DFT results

Task: estimate the r²SCAN + harmonic transition-state theory result for oxygen vacancy near the a-Hf0.5Zr0.5O2/a-SiO2 interface (1.2 Å into the amorphous Hf0.5Zr0.5O2 from interface 1, total charge 0, reaction: the O vacancy + H2 → 2 H on its cations) (remark: one path at one site in one model; the H2 is bound to the site; only H's modes are counted; no tunnelling; not checked against measurements).
Answer: reverse H/D kinetic isotope effect at 125 °C 1.8 and reverse H/D kinetic isotope effect at 400 °C 1.5